Computed values

Formula	Theory	Remark	Reaction enthalpy at 298 K [kJ/mol]
gas-phase ligand-exchange reaction TaH(CH<sub>3</sub>)<sub>3</sub>Cl + BH<sub>3</sub> → TaH<sub>2</sub>(CH<sub>3</sub>)<sub>3</sub> + BH<sub>2</sub>Cl	CCSD(T)//ωB97X-D3(BJ)	not checked against measurements	86.4